With r²SCAN, we obtain for B1 C1 Li1 (P6₃/mmc, #194) an electron DOS mass mde of 1.3 m_e, an effective DOS Nc (T = 300 K) of 3.6e+19 cm⁻³, a ΔE to next CB of 0.00 eV, a mh of 0.64 m_e, a m*_DOS,h of 2.2 m_e and a Nv at room temperature of 8e+19 cm⁻³. With r²SCAN+rVV10, we obtain for Ca8As5I (I-4) an electron DOS mass mde of 6.1 m_e, an effective DOS Nc (T = 300 K) of 3.8e+20 cm⁻³, a ΔE to next CB of 0.01 eV, a mh of 0.67 m_e, a m*_DOS,h of 1.0 m_e and a Nv at room temperature of 2.6e+19 cm⁻³.